Simulation summary

GaN (P63mc) with Hf on 1.39% of the Ga sites (6.1×10²⁰ cm⁻³), periodic array of neutral dopants, at the undoped r2SCAN lattice, no spin-orbit coupling by LAK on r2SCAN geometries (remark: not checked against measurements) => cell volume times rms matrix element of the dopant potential between conduction states separated by 0.40 Å⁻¹ and lying 0.65 eV from the band edge 52 eV Å³
amorphous indium zinc oxide with an atomic In:Zn ratio of 1:3, O atom (bonded to 1 In and 3 Zn; 2.81 Å from the defect) at an O vacancy with one H 3.0 Å away (charge -1; as H on metal; the missing O was bonded to 1 In and 3 Zn; the metals nearest to the vacant site are Zn at 1.4 Å, Zn at 1.5 Å, In at 2.1 Å, Zn at 2.5 Å and Zn at 3.2 Å) by HSE06 on r2SCAN geometries (remark: such values missed their lab check; a learned potential made the glass; it may ionize in a larger cell; metals trap two of the electrons, and in HSE06 such forms are almost never as stable as charge +1) => ¹⁷O quadrupolar coupling constant C_Q -3.71 MHz
bare CoSi2(111) slab whose topmost trilayer is Si–Co–Si, surface Co atom (bonded to 7 Si, and to W of the adsorbate; 0.4 Å below the adsorbate-free surface's top heavy atom) beside intact adsorbed WCl5, areal coverage of 0.91 per square nanometer by r2SCAN+rVV10 (remark: may be in another magnetic state; at best metastable, as a reacted form is lower) => minimum Co–Si bond length 2.24 Å, length of the longest cobalt–silicon bond 2.47 Å, substrate–adsorbate bond distance d(Co–W) 2.44 Å
reaction Ti(N(CH3)2)3(Cp)* + H* → Ti(N(CH3)2)2(Cp)* + HN(CH3)2* on Si-terminated C54-TiSi2(111) precovered with 13.2 H per nm², surface cell area 1.82 nm² by RPBE//rev-vdW-DF2 (remark: the surface itself rearranges; the layer rearranges into a lower form than its reference; the layer has a lower arrangement that the search missed; the barrier may be too high, as the path starts above the reactants' lowest state; the layer rearranges into a higher form than its reference, and a lower one may exist; the search may have missed a lower arrangement of the layer; may include a further rebuilding of the surface; the barrier may be too low, as DFT didn't follow the whole path; a lower path may have been missed; DFT didn't follow the whole path) => activation energy E_a (reference: reactants adsorbed separately) 3.39 eV
Si2N2O (disilicon dinitride oxide) (Cmc21, no. 36), complex of an O vacancy and an Al-for-Si substitution, charge -1, C1 symmetry, local vibrational mode: the 2nd highest of 2, mostly of atoms other than the defect's Al, in a phonon gap by PBEsol at r2SCAN's lattice (remark: its lab check passed, but had no case like this) => vibrational frequency in the harmonic approximation 844 cm-1
alpha-alumina (R-3c, no. 167), complex of a La-for-Al substitution and a La-for-Al substitution, q = -1, S = 1/2, approximately C1 symmetry by HSE => total aluminum spin population 0.08 electrons, total lanthanum spin population 0.56 electrons, total oxygen spin population 0.37 electrons
β-Si3N4(10-10) with 4.5 NH2 and 4.5 NH per nm², etch step (*N)3Si(OH) + H2O(g) + H2O(g) → (*N)2Si(OH)2 + *NH + H2O(g) (H2O breaking the Si-N back bond, with a second H2O as the proton's relay), 1.32 nm² cell by r2SCAN+rVV10 => ΔE_ZPE, adsorbed reactant to TS -0.11 eV, ZPE correction to the transition-state energy relative to the separated reactants 0.09 eV, vibrational zero-point term in the energy of co-adsorption of both unreacted molecules 0.20 eV, ZPE(separated products) − ZPE(separated reactants) 0.11 eV
α-quartz silica (P3221, no. 154), complex of a Ga-for-Si substitution and an Al-for-Si substitution, charge -1, spin 1/2, about C1 symmetry, nucleus: Al with 4 O at 1.70 to 1.82 Å, part of the defect, 1.82 Å from the atom with the most spin by HSE (remark: the isotropic part lacks core polarization) => smallest-magnitude principal component of A(²⁷Al) -22.3 MHz, principal ²⁷Al hyperfine coupling of second-largest magnitude -25.9 MHz, principal ²⁷Al hyperfine coupling of largest magnitude -26.1 MHz